Within LDA, ordered Ta0.25Nb0.75N (Imm2) is found to have an electronic density of states near the Fermi level (within about 0.2 eV) of 0.098 states/eV per atom.

CoCuAg2 (P4/mmm) was studied in PBEsol, where its electronic density of states near the Fermi level (within about 0.2 eV) equals 0.874 states/eV per atom, its average electron speed at the Fermi level equals 3.206 10⁵ m/s, its spin polarization around the Fermi energy equals -66.41 % and its maximum local spin moment equals 1.736 Bohr magnetons.

Within AM05, Ti2HgN2 (P4mm) (under an applied pressure of 5 GPa) is found to have an electronic density of states near the Fermi level (within about 0.2 eV) of 0.405 states/eV per atom.

Ni2CuSn (Amm2) (under an applied pressure of 1.5 GPa) was studied in r2SCAN, where its electronic density of states near the Fermi level (within about 0.2 eV) equals 0.571 states/eV per atom.

Sr2TiRuO6 (P4/mmm) was studied in TPSS, where its electronic density of states near the Fermi level (within about 0.2 eV) equals 0.311 states/eV per atom, its spin polarization around the Fermi energy equals 21.21 % and its maximum local spin moment equals 0.796 Bohr magnetons.

Within LDA, a 2D sheet of HfVSe4 is found to have an electronic density of states near the Fermi level (within about 0.2 eV) of 0.504 states/eV per atom, a spin polarization around the Fermi energy of 74.72 % and a maximum local spin moment of 1.206 Bohr magnetons.

Within r2SCAN, hexagonal tantalum disilicide (-3% axial strain in the [1-100] direction) is found to have an electronic density of states near the Fermi level (within about 0.2 eV) of 0.345 states/eV per atom, an elastic strain energy of 16.25 meV/atom and a uniaxial stress (tension positive) of -12.26 GPa.

HfPd5 (F-43m) was studied in LDA, where its electronic density of states near the Fermi level (within about 0.2 eV) equals 0.724 states/eV per atom.

Within LDA, a 2D sheet of PtSTe is found to have an electronic density of states near the Fermi level (within about 0.2 eV) of 1.157 states/eV per atom.

NaMoO2 (R-3m) ((11-20) in-plane biaxial strain of +1.5%, no out-of-plane cell relaxation) was studied in PBEsol, where its electronic density of states near the Fermi level (within about 0.2 eV) equals 0.272 states/eV per atom, its average electron speed at the Fermi level equals 6.189 10⁵ m/s, its elastic strain energy equals 4.993 meV/atom and its mean biaxial stress (tension positive) equals 5.487 GPa.

Within PBEsol, Ga2Al2N3Sb (Pm) is found to have an electronic density of states near the Fermi level (within about 0.2 eV) of 0.161 states/eV per atom.

ScFeO3 (P4mm) was studied in PBEsol (remark: not the ground state; doubtful), where its electronic density of states near the Fermi level (within about 0.2 eV) equals 0.307 states/eV per atom.

PtAgCu2 (R3m) was studied in r2SCAN, where its electronic density of states near the Fermi level (within about 0.2 eV) equals 0.322 states/eV per atom and its average electron speed at the Fermi level equals 9.302 10⁵ m/s.

Within PBE, TaMoN2 (P3m1) is found to have an electronic density of states near the Fermi level (within about 0.2 eV) of 0.594 states/eV per atom.

Within PBEsol, manganese monotelluride (P6_3/mmc) (remark: doubtful) is found to have an electronic density of states near the Fermi level (within about 0.2 eV) of 0.353 states/eV per atom.

Within rSCAN, CaTiCd4Sb4 (P2/m) (+2.4% axial strain in the [010] direction) is found to have an electronic density of states near the Fermi level (within about 0.2 eV) of 0.149 states/eV per atom, a spin polarization around the Fermi energy of 51.91 % and a maximum local spin moment of 1.397 Bohr magnetons.